First-principles data

V3WTi2C6 [C2/m] (on the lattice of Nb3WTi2C6) was studied in DFT (PBEsol), where its density of states within about 0.4 eV of the Fermi energy equals 0.495 states/eV per atom.
Within HSE06 hybrid DFT, TaVCo [P4/nbm] is found to have a density of states within about 0.4 eV of the Fermi energy of 0.707 states/eV per atom.
BaNbSb2O8 [P-3m1] was studied in MS-B86bl, where its density of states within about 0.4 eV of the Fermi energy equals 0.192 states/eV per atom.
rhombohedral Ti2WZr2C5 [R3m] (R3m order with 25% unlike pairs) was studied in r2SCAN meta-GGA, where its density of states within about 0.4 eV of the Fermi energy equals 0.230 states/eV per atom and its E_rel (reference: R-3m ordering, 0% unlike pairs) equals 5.466 meV/atom.